Calculated properties

Compound & Space group & Theory & Remark & ΔE$_{f}$ [eV atom⁻¹] \\
\hline
TaMo$_{2}$SnSe$_{3}$S$_{5}$ & P3m1 & PBE+D3(BJ) & - & -0.7 \\
NbTaTi6Si8 & Pmm2 & TPSS & doubtful: it includes the strain energy of another functional's geometry & -0.5 \\
LaFe$_{5}$ & P6/mmm & PET-OMat-S (machine-learned potential) & - & 0.1 \\
AlGaSe$_{3}$ & C2/m & PBEsol & - & -0.6 \\